DFT results

crystal, symmetry, system, theory, result
BeMgCd2Te2Se2, No. 35, -, PBEsol, mh* (harmonic average over directions) 0.294 m_e; G_Hill 18.42 GPa; Young's modulus E in the Hill approximation 49.10 GPa; largest normal-mode wavenumber at the simulation cell's Brillouin-zone center 431.1 1/cm; formation energy referenced to the P-42m phases of BeMgCd2Te4 and BeMgCd2Se4 18.17 meV atom⁻¹; Poisson's ratio νH in the Hill approximation 0.333
Zr2CuH2, I4/mmm, -, SevenNet-0 (machine-learned potential), heat of formation -0.36 eV atom⁻¹
Li2TaNb5O16, No. 1, -, HSE06+BSE, lowest direct exciton binding energy 0.637 eV; energy of the lowest optically active exciton 3.991 eV; n(589 nm) with excitonic effects 2.376
Zr3GeO8, Pmmm, -, r²SCAN+D3(BJ), calculated bandgap 2.01 eV
matlockite-type GdOCl, -, -, PBEsol, lowest zone-centre optic mode frequency (negative when imaginary) -183.1 1/cm
Ir2CoAl4, No. 166, -, PBEsol, lowest zone-centre optic mode frequency (negative when imaginary) 73.82 1/cm
Ta5NbC4, P4/m, at 3 GPa, CHGNet 0.3.0 (machine-learned potential), V/N 12.3 Å³/atom
In8N5P3, No. 156, -, PBEsol, V/N 18.7 Å³/atom